* natrolite (Na2Al2Si3O10·2H2O): DFT (r2SCAN) hydrostatic piezoelectric coefficient dh 0.2 pC/N, lowest eigenvalue of the piezoelectric strain tensor d_3jk (field along polar axis 3) -3.0 pC/N, highest piezoelectric charge constant in shear 9.3 pC/N, largest squared coupling factor of the thickness-shear mode 6.0 %
* KMgP (space group P4/nmm): GW (G0W0@r²SCAN) calculated band gap 3.04 eV
* BaZnGe (space group P63/mmc): DFT-PBEsol fully quasi-harmonic average linear thermal expansivity at room temperature using the PBEsol functional 16.2 10⁻⁶/K, degree of compensation of positive thermal expansion by NTE modes at room temperature, calculated with PBEsol 3 %
* SnIr2AsSe2 (space group No. 6): r²SCAN+rVV10 magnetic moment 0.00 μB/atom